[HSE06+D3(BJ)] S_O substitutional defect near the interface of amorphous HfO₂ on 1L MoS₂, 0.9 Å deep in the a-HfO₂ layer measured from interface 2, bonded to 3 Hf (remark: one site in one model; a metastable level; a nearby site is lower; a lower state of another sort isn't counted; includes a wider rearrangement of the stack; not converged with the cell's size; this method missed its lab check): (+3/+2) charge transition level above the VBM of monolayer MoS₂ = 0.14 eV, adiabatic (+3/+2) trap level below the monolayer MoS₂ conduction band = 1.98 eV, +3/+2 CTL referenced to the VBM of amorphous HfO₂ = 1.05 eV, conduction band minimum of amorphous HfO₂ minus the (+3/+2) charge transition level = 4.51 eV
[TASK] V_S+H near the h-BN/1L-MoS₂ interface, within 1L MoS₂, 1.5 Å away from interface no. 1 (remark: one site in one model; includes a wider rearrangement of the stack; the same calculation in HSE06 missed its lab check): (+1/0) charge transition level above the VBM of monolayer MoS₂ = 0.59 eV, (0/-1) charge transition level above the VBM of monolayer MoS₂ = 1.28 eV
[r2SCAN+rVV10] interstitial H near the interface of amorphous SiO2 on monolayer MoS2, 0.4 Å into the monolayer MoS2 from interface 2, bonded to 1 O at charge +1, bonded to 1 S at charge -1 (remark: one site in one model; not converged with the cell's size; the same calculation in HSE06 missed its lab check): (0/-1) charge transition level above the VBM of monolayer MoS₂ = 1.57 eV
[TASK] O vacancy near the interface of amorphous Al₂O₃ on monolayer MoS₂, 4.8 Å deep in the a-Al₂O₃ layer measured from interface 2, bonded to 3 Al (remark: one site in one model; one charge is only metastable; the same calculation in HSE06 missed its lab check): (+1/0) charge transition level above the VBM of monolayer MoS₂ = 3.06 eV